PBE+D3(BJ) gives a neutral vacant In site in InGaAl2O6 in R3, rhombohedral (calculated in a cell of 40 atoms) a total magnetic moment per cell of 3 μ_B and a largest local spin magnetic moment μ_spin of 0.565 μ_B.

BLYP predicts that an As-for-O substitution (next to 1 Si and 2 Ti) in TiSiO4 in Pmn21, orthorhombic (doped with 12.5% arsenic) has a total magnetic moment per cell of 1 μ_B and a largest local spin magnetic moment μ_spin of 0.399 μ_B.

GGA-PBEsol gives a Mo-for-W substitution in HfWO4 in Cmmm, orthorhombic (on 1 of 4 sublattice sites) (remark: doubtful) a total magnetic moment per cell of 0.899 μ_B.

LAK predicts that a Si-for-N substitution (site 1 of 4) in AlB5N6 in R3, rhombohedral (on 1 of 24 sublattice sites) has a total magnetic moment per cell of 1 μ_B and a largest local spin magnetic moment μ_spin of 0.258 μ_B.